(11-20)-oriented ordered Mg2Si0.5Ge0.5 surface in R-3m, d_slab = 6.7 Å | DFT-PBEsol | work function φ 4.1 eV
(100)-oriented C38-type MnAlGe surface, d_slab = 3.9 Å | vdW-DF2 | work function φ 4.3 eV
(100)-oriented Cu2TlSe2 surface in I4/mmm, d_slab = 3.8 Å | DFT-PBE | work function φ 4.8 eV
(0001)-oriented BaPb3 surface in R-3m, d_slab = 14.3 Å | DFT-PBE | work function φ 3.2 eV